Calculated properties

a two-atom system of uncharged Mn and Hf in free space (lowest-energy electronic state found) was studied in scalar-relativistic r2SCAN, where its relative energy E_rel of the second-lowest vs. the lowest electronic configuration found at 0.7 Å equals 0.61 eV, its relative energy E_rel of the second-lowest vs. the lowest electronic configuration found at 1.5 Å equals 0.50 eV, its relative energy E_rel of the second-lowest vs. the lowest electronic configuration found at 1.8 Å equals 0.64 eV and its relative energy E_rel of the second-lowest vs. the lowest electronic configuration found at 2 Å equals 0.05 eV.

Within ωB97M-V/SMD//B3LYP-D4, the oxidative attack of HOCl on the Si–Si bond of Si(OH)₃–SiH₃ (a cluster representing silicon) in water (concerted oxidation with 3 additional explicit waters, etchant concentration 1 mol L⁻¹) (remark: this method missed its lab check; the change with temperature is unreliable) is found to have an activation free energy at 80 °C (largest rise from the reactants or any earlier minimum) of 86.4 kJ mol⁻¹ and a log10 of the per-bond transition state theory rate in s⁻¹ at 80 °C in 1 M etchant of 0.1.

Within ωB97X-D3(BJ), gaseous MoCl3(NCMe) (name: (acetonitrile)trichloromolybdenum) is found to have a Hirshfeld charge q(Mo) of 0.54 e, a minimum Hirshfeld atomic charge q(Cl) of -0.27 e, a most positive Hirshfeld charge on a single Cl atom of -0.25 e, a Hirshfeld charge on the acetonitrile ligand of 0.22 e, a Hirshfeld atomic spin population of molybdenum of 2.50 and a Hirshfeld atomic spin population of each Cl of 0.13.

An O atom (in ClMoO2; bonded to Mo) of the adsorbed product of the step MoO2Cl2 → MoO2Cl* + Cl* on bare rutile-phase SnO₂ (110) substrate (surface concentration Γ = 0.78 nm⁻²) was studied in r2SCAN ΔSCF on r2SCAN+rVV10 geometries (remark: its lab check passed, but had no case like this; the product may have lower forms; less sure, as electrons probably drifted into a level that the hole pulls down), where its O 1s binding energy (referenced to the vacuum level of the adsorbate-free surface, calibrated to one measured line) equals 537.56 eV, its ΔE_B(O 1s) relative to the substrate line equals 0.62 eV and its core-hole screening contribution to the O 1s BE shift relative to the substrate signal equals -0.32 eV.

Within r2SCAN-D4/SMD//B3LYP-D4, the breaking of the Si-N bond by HF₂⁻(aq) in SiN_x modeled as the cluster Si(OH)₃-N(SiH₃)₂ (1 M etchant, 3 more waters treated explicitly, associative channel) (remark: this method missed its lab check) is found to have a product-complex free energy at 25 °C, referenced to the free reactants of -41.1 kJ mol⁻¹.

An O atom (bonded to 4 Zn; to 3 Zn without the defect; 2.76 Å from the defect) at an O vacancy holding two H (charge +2; as one H on metal and a hydroxyl; the missing O was bonded to 4 Zn; nearest metals Zn at 2.0 Å, Zn at 2.3 Å, Zn at 2.3 Å, Zn at 2.3 Å and Zn at 3.5 Å) in amorphous In-Ga-Zn-O (In:Ga:Zn = 1:1:4) was studied in r2SCAN meta-GGA (remark: such values missed their lab check; a learned potential made the glass), where its NQCC C_Q for ¹⁷O equals 3.27 MHz and its quadrupole asymmetry parameter η equals 0.68.

Within LC-ωPBE-D3(BJ)/SMD//B3LYP-D4 with no outer waters, the aqueous conversion of [RuO2F2(H2O)] (trigonal bipyramidal, triplet) to [RuOF2(OH)2(H2O)] (octahedral, singlet) (liquid water as the balancing species) (remark: not checked against measurements) is found to have a standard-state Gibbs free energy change (25 °C) of 37.3 kJ mol⁻¹.

Within r2SCAN meta-GGA, MnP-type NiSi(010) with one adsorbed F atom per cell (114 Å² surface cell) is found to have a mean Si–F bond distance across the interface between added atoms and substrate of 1.61 Å.

Within LAK on r2SCAN geometries, a Ga atom (bonded to 4 O; 3.51 Å from the defect) at interstitial H (charge -1; as a hydroxyl; nearest metals Ga at 2.5 Å, Ga at 2.6 Å, Zn at 2.6 Å, In at 2.7 Å and Ga at 2.8 Å) in a-InGaZnO₄ cooled at a rate of 270 × 10¹² K/s (remark: such values missed their lab check; a learned potential made the glass; it may ionize in a larger cell; metals trap two of the electrons, and in HSE06 such forms are almost never as stable as charge +1; includes a lasting rearrangement of the glass; the sign means little, as η is near 1) is found to have a ⁷¹Ga NMR quadrupolar coupling parameter C_Q of 18.3 MHz.

The reaction Hf-O + H2O → Hf-OH + H-O of one molecule with one Hf-O bond in HfAl₂O₅ in non-crystalline form (at one 3.89 Å bond picked for a low transition state and for a low product, with the attacked Hf bonded to 6 O, and the leaving O to 1 Al and 2 Hf at angles of 64°, 67° and 134° to the bond, with the molecule beside it, before it reacts) was studied in r2SCAN+rVV10 (remark: a learned potential made the glass; other bonds change too), where its q_Bader(attacked Hf) equals 2.63 e, its AIM charge on the departing oxygen atom equals -1.47 e, its Bader charge on the O atom of the molecule equals -1.38 e and its Bader charge on the transferred H atom equals 0.67 e.

The initial uptake of Si2Cl6 with no inhibitor on bare TiN(100) surface relative to an amorphous Si₃N₄ surface with NH₂ and NH densities of 4.3 and 4.3 nm⁻² (precursor pressure of 10 Pa) was studied in transition-state theory on rev-vdW-DF2//r2SCAN+rVV10 (no better than guessing on published processes) (remark: this method missed its lab check on sticking probabilities; first steps on ideal surfaces, not a film's selectivity; one patch of a glass that a learned potential made; the slab has a lower form; this approach missed its lab check on selectivity; uptake on TiN(100) may be too high), where its log10 of the uptake rate ratio, TiN(100) versus Si₃N₄, 250 °C equals 2.5, its log10 of the uptake rate ratio, TiN(100) versus Si₃N₄, 400 °C equals 3.4 and its log10 of the uptake rate ratio, TiN(100) versus Si₃N₄, 550 °C equals 3.1.

Within HISS, interstitial H in amorphous In-Ga-Zn oxide (In:Ga:Zn = 2:1:2) (remark: a learned potential made the glass; not checked against measurements; some of its traps are shallow in r2SCAN, and may ionise in a larger cell) is found to have a standard deviation of the ε(+1/-1) transition level across defect sites of 0.28 eV and a standard deviation among sites of the charge-state transition level (+1/-1), after any energetically downhill hop in either charge state of 0.26 eV.

Within r2SCAN+rVV10, the etch step (*NH)(*O)2SiF + HF(g) + HF(g) → (*O)2SiF2···*NH2 + HF(g) (HF adding across the Si-N back bond, with a second HF as the proton's relay; NH in place of one of the site's O neighbours) on hydroxylated α-cristobalite SiO₂(101) with 4.9 single silanols per nm² (simulation cell with a 1.63 nm² cross-section parallel to the surface) (remark: this method missed its lab check on barriers) is found to have a forward activation barrier starting from the adsorbed reactant of 0.52 eV, an apparent activation barrier relative to the separated reactants of -0.58 eV and a reverse activation barrier relative to the adsorbed products of 0.33 eV.

Within RPBE, the Ta-doped (11-22)[1-100] symmetric tilt GB in hcp Ru (areal solute density 1/0.95 nm⁻²) (remark: the same calculation in r2SCAN missed its lab check) is found to have a segregation energy at the preferred site with respect to the substitutional position in bulk Ru (negative = exothermic) of -0.33 eV.

Within B2GP-PLYP-D3(BJ)//ωB97X-D3(BJ), the gas-phase dissociative electron attachment e⁻ + BH2(OSiMe3) → BH(OSiMe3)⁻ (rearranged) + H (remark: not checked against measurements) is found to have a thermochemical threshold at 0 K of 3.04 eV.

Within rev-vdW-DF2 on r2SCAN+rVV10 geometries, the reaction P=O + H2O → P(OH)-OH of one molecule with one P=O bond in B/P co-doped amorphous silica (3 B and 2 P per 14 Si, Si₂₈B₆P₄O₇₅ supercell) (representative site with d(P=O) = 1.45 Å, nearest-neighbour O at 1.45, 1.56, 1.57 and 1.61 Å from the attacked P, =O atom bound to 1 P) (remark: not checked against measurements; the glass is a bond-switching model) is found to have an initial-state energy (molecule next to the bond) referenced to the free gas and the bare glass of -0.57 eV.

Within r2SCAN-D4//ωB97X-D3(BJ), gaseous NFBr⁻ (triplet, in loosely held pieces, anion of: bromofluoronitrogen) is found to have an E(singlet) − E(triplet) of 0.47 eV.

N₂H₄ on the (111) surface of rhodium was studied in optB88-vdW//rev-vdW-DF2 (remark: the same calculation in rev-vdW-DF2 missed its lab check on binding energies), where its ΔG_ads (harmonic approximation, 200 °C, 10 Pa) equals -0.24 eV, its ΔG_ads (harmonic approximation, 300 °C, 10 Pa) equals 0.01 eV and its ΔG_ads (harmonic approximation, 400 °C, 10 Pa) equals 0.26 eV.

The reaction F* + HfCl4 → Cl* + HfFCl3 on Al₂O₃ (amorphous, 7.2 surface F per nm²) (1.11 nm² supercell, gas pressure 10 Pa) was studied in transition-state theory on r2SCAN+rVV10 (remark: not checked against measurements; one patch of a glass that a learned potential made; other bonds change too; the slab has a lower form; with estimated vibrations), where its E_a for desorption of the gaseous product (Arrhenius, 250 °C) equals 1.52 eV, its log10 of the product desorption prefactor in s⁻¹ (250 °C) equals 18.4 and its decadic logarithm of the rate constant for release of the gaseous product from the surface in s⁻¹ at 250 °C equals 3.7.

Within transition-state theory on rev-vdW-DF2//r2SCAN+rVV10, the reaction MoO2Cl* + H2 → MoHOCl(OH)* on amorphous WO3 with 4.1 OH per nm² (a model of tungsten's native oxide), carrying the product of O-H* + MoO2Cl2 → O-MoO2Cl* + HCl (1.46 nm² supercell, gas pressure 10 Pa) (remark: not checked against measurements; one patch of a glass that a learned potential made; the precursor's own reaction is doubtful; the product can fall back, so it assumes a further step that takes 1 s; with estimated vibrations) is found to have a log10 of the net rate per site in s⁻¹ at 150 °C, ignoring competing reactions of -19.7, a log10 of the net rate per site in s⁻¹ at 250 °C, ignoring competing reactions of -18.1, a log10 of the net rate per site in s⁻¹ at 350 °C, ignoring competing reactions of -17.1 and a log10 of the net rate per site in s⁻¹ at 450 °C, ignoring competing reactions of -16.3.

the reaction NbF2* + H* → NbF* + HF* on Si-terminated NbSi2(10-12) was studied in harmonic transition-state theory on optB88-vdW//rev-vdW-DF2 (remark: the same calculation in rev-vdW-DF2 missed its lab check on barriers; the surface itself rearranges; the saddle is only one stage's, and another may be higher; DFT didn't follow the whole path; the saddle is mainly another motion than the bond's breaking), where its log10 of the forward rate coefficient in s⁻¹ per surface site at 200 °C, for unit coverages of the reactants equals -3.2, its log10 of the forward rate coefficient in s⁻¹ per surface site at 300 °C, for unit coverages of the reactants equals -0.2 and its log10 of the forward rate coefficient in s⁻¹ per surface site at 400 °C, for unit coverages of the reactants equals 1.8.

A full inhibitor layer of chlorotrimethylsilane (bound by SiMe3Cl → SiC3H9* + Cl*) on clean (110) surface of molybdenum (grafting density 2.0 molecules/nm², 1.54 nm² simulation cell) was studied in r2SCAN+rVV10 (remark: its electronic state is in doubt), where its largest opening diameter after removal of the most weakly bound molecule equals 5.9 Å, its van der Waals surface coverage equals 0.82, its D_max of the openings in the layer equals 2.6 Å and its mean top-atom height of the adsorbed molecules above the surface equals 4.5 Å.

silicon nitride Si-N scission by OH⁻ with N(CH₃)₄⁺ (aqueous, cluster model Si(NH₂)₃-NHSiH₃) (3 extra explicit H2O, [preassociated etchant] = 1 M, associative mechanism) was studied in r2SCAN-D4/SMD//B3LYP-D4 (remark: this method missed its lab check; ωB97M-V's Si-N barriers are far below those from measured etch rates), where its activation free energy at 25 °C (largest rise from the reactants or any earlier minimum) equals 69.3 kJ mol⁻¹ and its log10 k (Eyring, per bond, k in s⁻¹, 25 °C, 1 M preassociated etchant) equals 0.6.

The initial uptake of GeH4 with no inhibitor on Ge(100)-(2×1), with one H on each dimer atom versus amorphous SiO2 with 4.1 OH per nm² (precursor at 10 Pa) was studied in transition-state theory on ωB97M-V//r2SCAN+rVV10 (no better than guessing on published processes) (remark: r2SCAN+rVV10 missed its lab check on sticking probabilities; first steps on ideal surfaces, not a film's selectivity; one patch of a glass that a learned potential made; the reference surface relaxed to a lower form; the slab has a lower form; this approach missed its lab check on selectivity), where its decadic logarithm of the rate of uptake on H-terminated Ge normalised to that on SiO₂ (400 °C) equals -3.4, its decadic logarithm of the rate of uptake on H-terminated Ge normalised to that on SiO₂ (500 °C) equals -2.9 and its decadic logarithm of the rate of uptake on H-terminated Ge normalised to that on SiO₂ (600 °C) equals -2.4.

PCl3 adsorbed on Si0.5Ge0.5(100)-(2×1), with one H on each dimer atom (1.22 nm² cell, gas at 10 Pa) was studied in transition-state theory on optB88-vdW//r2SCAN+rVV10 (remark: not checked against measurements; one random arrangement of the alloy), where its common logarithm of the fraction of sites occupied by the intact molecule at equilibrium at 250 °C, disregarding reactions equals -8.4.

Within r2SCAN meta-GGA, the H2O/2OH defect from one additional water molecule in amorphous In-Ga-Zn-O (cation composition 3:1:1) (at a site beside a void where it rests at charge 0 as a whole molecule, with O bonded to In at 2.33 Å, In at 2.59 Å, Fermi level at the conduction band minimum, against water vapour) (remark: a learned potential made the glass; not checked against measurements, and a related check on crystals missed; without dispersion; one site in one model) is found to have an energy of formation for charge state 0 of -0.80 eV.

The reaction O-H* + HfCl4 → O-HfCl3* + HCl at a full inhibitor layer of butylphosphonic acid (bound by BuPO3H2 + OH* → PC4H10O3* + H2O; 3.3 per nm²), less one molecule per cell, on amorphous HfO₂ surface with an OH density of 6.7 nm⁻² (cell footprint 1.19 nm²) was studied in optB88-vdW//r2SCAN+rVV10 (remark: not checked against measurements; one patch of a glass that a learned potential made), where its reaction energy including product desorption, relative to the separated reactants equals -1.17 eV.

Within DFT (PBEsol), the band of the antisymmetric N-H stretch of NH2 bonded to Si (2 modes per cell) at the reacting site after the step N-H* + HfCl4 → N-HfCl3* + HCl on Si(100)-(2×1), with one NH2 and one H on each dimer, and every NH2 on the same side of the row (1.2 nm² cell) (remark: not checked against measurements; the product may have lower forms) is found to have an absolute IR intensity A per cell (E-field perpendicular to the surface) of 3.5 km/mol.

Within transition-state theory with Eckart tunneling on r2SCAN-D4//ωB97X-D3(BJ), the gas-phase protolysis BCl3 + (CH3)2NNH2 → BCl2NHN(CH3)2 + HCl (remark: the same calculation in ωB97M-V missed its lab check on rates) is found to have a log10 k_HPL at 100 °C (k in cm³/molecule/s) of -14.9, a log10 k_HPL at 200 °C (k in cm³/molecule/s) of -14.9, a log10 k_HPL at 300 °C (k in cm³/molecule/s) of -14.8 and a log10 k_HPL at 400 °C (k in cm³/molecule/s) of -14.8.

Within r2SCAN+rVV10, scandium-doped bulk GaN in the graphite-like hexagonal phase (sheets held planar, 33.3% total doping on a cation basis, alternating doped and undoped sheets) (no external stress, supercell composition Ga₃₂Sc₁₆N₄₈) is found to have a lattice constant a of 3.465 Å and a c-axis length of 4.506 Å.

Within r2SCAN meta-GGA, oxygen vacancy with incorporated fluorine near the interface between amorphous Al₂O₃ and the amorphous InGaZn₄O₇ beneath it (depth in a-Al₂O₃ = 0.2 Å, relative to interface 1) (remark: one site in one model; a nearby site is lower; a lower state of another sort isn't counted; a lower structure may be missing; not checked against measurements) is found to have a F binding energy with E_F at the valence band edge of a-InGaZn₄O₇ (free-atom reference, positive = bound) of 4.29 eV, a fluorine binding energy (positive when bound, relative to the free atom) for a midgap Fermi level in amorphous InGaZn₄O₇ of 4.95 eV and a binding energy E_b referenced to an isolated F atom, positive for a bound state, for the Fermi level at the conduction band minimum of amorphous InGaZn₄O₇ of 5.61 eV.

Within HISS, fluorine substituting for oxygen in amorphous indium gallium oxide with In:Ga = 1:5 (in place of an O atom that had two Ga neighbors at 1.82 and 1.85 Å and one In neighbor at 2.13 Å) (remark: a learned potential made the glass; not checked against measurements; one site in one model) is found to have an energy of reaction of ½F₂ with the oxygen vacancy of charge 0 to give a filled site of charge +1 (Fermi level at the bottom of the conduction band, negative if energetically favourable) of -4.01 eV and an energy of reaction of ½F₂ with the oxygen vacancy of charge +2 to give a filled site of charge +1 (Fermi level at the bottom of the conduction band, negative if energetically favourable) of -6.61 eV.